DFT (r2SCAN) predicts that Ca₃Fe₄Si₄ (space group I4̄3m, #217) has a ⟨q_Bader⟩(Ca) of 1.37 e, a ⟨q_Bader⟩(Fe) of -0.10 e and a ⟨q_Bader⟩(Si) of -0.93 e.
r²SCAN+rVV10 gives Tb(NO3)3 (space group P21/c) a ⟨q_Bader⟩(Tb) of 2.30 e, a ⟨q_Bader⟩(N) of 0.90 e and a ⟨q_Bader⟩(O) of -0.56 e.
r²SCAN+U predicts that CrTiSnO₆ (space group P4₂nm, #102) has a ⟨q_Bader⟩(Cr) of 2.13 e, a ⟨q_Bader⟩(Ti) of 2.43 e, a ⟨q_Bader⟩(Sn) of 2.61 e and a ⟨q_Bader⟩(O) of -1.20 e.
DFT (r2SCAN) gives YPd₁₅In₄ (space group P4/mmm, #123) a ⟨q_Bader⟩(Y) of 1.73 e, a ⟨q_Bader⟩(Pd) of -0.34 e and a ⟨q_Bader⟩(In) of 0.85 e.